Simulation summary

Pd2In3 in P-3m1, No. 164 | vdW-DF3-opt2 | calculated E_g: 0.00 eV
Ca4Au2O in P2_1/m, No. 11 | DFT (PBEsol) | enthalpy of formation: -1.24 eV per atom
Pb3ZrTiRuO9 in Amm2, No. 38 | TASK | DOS near E_F (about ±0.4 eV): 0.112 states/eV per atom | near-E_F spin polarization: -92.20 % | maximum atom-resolved spin moment: 1.480 μB
In3GaS4 in Cm, No. 8 | DFT-LDA | calculated smallest direct gap: 0.704 eV